Calculated properties

## one H2O molecule on free-standing graphene with a six-atom hole (one ring) whose 6 rim atoms are replaced by N, dissociated and chemisorbed
RPBE-D3(0) on r²SCAN+rVV10 geometries results
remark: one such state, which may not be the lowest; the spin state depends on the k-mesh
total spin magnetic moment: 0.00 μ_B

## N vacancy with added O near the interface of Al2O3 on GaN(0001), 1.5 Å inside GaN from interface 1, Al2O3/GaN on the (0001) Ga face
DFT-HSE06 results
remark: one site in one model
integrated spin density in charge state +1: 0.00 μ_B
shortest bond length of the O atom, to Ga, charge state +1: 1.982 Å
IAO partial charge on O (charge state +1): -0.70 e